Simulation summary

1. InGaZnO4 with an amorphous structure, Ga atom (bonded to 5 O; 3.08 Å from the defect) at interstitial H (charge +1; as a hydroxyl; nearest metals Ga at 2.5 Å, In at 2.7 Å, In at 2.8 Å, Ga at 3.1 Å and In at 3.1 Å): DFT (r2SCAN) (remark: such values missed their lab check; a learned potential made the glass; the sign means little, as η is near 1) ⁷¹Ga quadrupolar coupling constant C_Q -11.6 MHz, quadrupolar asymmetry 0.95
2. amorphous indium gallium oxide with an atomic In:Ga ratio of 1:5, Ga atom (bonded to 4 O; 3.40 Å from the defect) at interstitial H (charge -1; as H on metal; nearest metals Ga at 1.5 Å, Ga at 2.8 Å, Ga at 3.1 Å, Ga at 3.3 Å and In at 3.4 Å): HSE06 on r²SCAN geometries (remark: such values missed their lab check; a learned potential made the glass; usually not the lowest form at this charge) ⁷¹Ga quadrupolar coupling constant C_Q -20.6 MHz
3. amorphous In-Ga-Zn oxide (In:Ga:Zn = 2:1:2), Ga atom (bonded to 5 O; 3.94 Å from the defect) at interstitial H (charge +1; as a hydroxyl; nearest metals In at 2.5 Å, Zn at 2.7 Å, In at 2.8 Å, Ga at 2.9 Å and In at 3.1 Å): DFT (r2SCAN) (remark: such values missed their lab check; a learned potential made the glass) ⁷¹Ga quadrupolar coupling constant C_Q 12.2 MHz, quadrupolar asymmetry 0.82
4. amorphous In-Ga oxide (In:Ga = 1:2), Ga atom (bonded to 4 O; 3.51 Å from the defect) at interstitial H (charge +1; as a hydroxyl; nearest metals Ga at 2.3 Å, In at 2.5 Å, In at 2.5 Å, Ga at 2.7 Å and Ga at 2.9 Å): HSE06 on r²SCAN geometries (remark: such values missed their lab check; a learned potential made the glass) ⁷¹Ga quadrupolar coupling constant C_Q -21.6 MHz